Calculated properties

[r2SCAN+rVV10] C12H9ClN2O (P-1): number of electrons in occupied 2p states per N atom = 3.6, occupied N 2p band center relative to the valence band maximum = -4.99 eV, number of electrons in occupied 3p states per Cl atom = 5.1, occupied Cl 3p band center relative to the valence band maximum = -3.43 eV
[r2SCAN+rVV10] BaAu2Sb2 (P4/nmm): number of electrons in occupied 5p states per Sb atom = 3.9, band center ε_5p − E_F of occupied Sb states = -3.31 eV